{"compound": "YBiTe3", "space_group": "R3m, #160", "system": "at a temperature of 300 K", "method": "r2SCAN+rVV10", "frequency below which heat is carried in 100 nm grains (50%) [cm-1]": 38, "frequency below which heat is carried in 100 nm grains (90%) [cm-1]": 77}